Computed values

GeSiC3 (Cm), neutral Si-on-Ge antisite (Si_{Ge}) (4-fold site), 30 atoms/cell by OFR2 → density of states N(E) averaged over approximately EF ± 0.4 eV 0.120 states/eV per atom
Mo2Cr (0001) surface (P-3m1), film thickness 10.6 Å by MACE-MPA-0 (machine-learned potential) → surface formation energy 3.1 J/m2
ordered In0.375Ga0.625P (Amm2), Si dopant on a P site (Si_{P}) (site 1 of 5), site fraction 1/16 by LDA (remark: doubtful: it includes the strain energy of another functional's geometry) → substitution energy E_sub 1.6 eV
Ta4ScV7 (P2/m), dopants on mutually distant sites by HSE06 (remark: doubtful: the average over energy may be far from the value at the Fermi level itself, and can even change the other way) → density of states N(E) averaged over approximately EF ± 0.4 eV 1.036 states/eV per atom
CsCaI3 (R-3c), neutral I self-interstitial (I_{i}), 30 atoms/cell by r2SCAN+rVV10 → cell spin magnetic moment 1 Bohr magnetons
HfSn4S3Se7 (P3m1), neutral S-on-Se antisite (S_{Se}) (site 3 of 7), 45 atoms/cell by HSE06+D3(BJ) → theoretical largest Eg near the Fermi energy 0.950 eV, theoretical highest occupied to lowest unoccupied eigenvalue gap 0.950 eV
Np2Pd2In (P4/mbm), Sn dopant on an In site (Sn_{In}), site fraction 1/6 by r2SCAN (remark: not the ground state; doubtful: the cells may be in different spin or electronic states, so their differences needn't come from the stated change) → density of states N(E) averaged over approximately EF ± 0.4 eV 0.867 states/eV per atom, spin polarisation of the electronic states near the Fermi level 40.15 %, cell spin magnetic moment 47.09 Bohr magnetons
AsNbO4 (P-1), neutral Nb-on-As antisite (Nb_{As}), relative to the pure elements, supercell of 36 atoms by r2SCAN+D3(BJ)-ATM (remark: doubtful: it includes the strain energy of another functional's geometry) → defect formation energy -1.1 eV
RbBaBr3 (1 0 0) surface (Pmmn), film thickness 12.2 Å by r2SCAN+rVV10 → theoretical band gap Eg 4.5 eV
ScZr3Ru4 (R-3m), (10-10) surface, 5.3 Å film by HSE06 → theoretical band gap Eg 0.0 eV
Co2PdNi6 (C2/m) by EAM (force field) → bulk modulus B0 174 GPa
BaCu2P2 (P4/nmm), neutral H interstitial, 30-atom cell, from the pure elements by r2SCAN+SOC (remark: doubtful: it includes the strain energy of another functional's geometry) → defect formation energy 0.1 eV